- am-InGaZnO4, In atom (bonded to 6 O; 3.43 Å from the defect) at interstitial H (charge -1; as H on metal; nearest metals Zn at 1.7 Å, Ga at 1.9 Å, In at 3.0 Å, In at 3.3 Å and Zn at 3.4 Å): LAK on r2SCAN geometries (remark: such values missed their lab check, which had only other elements; a learned potential made the glass; usually not the lowest form at this charge) ¹¹⁵In C_Q 180 MHz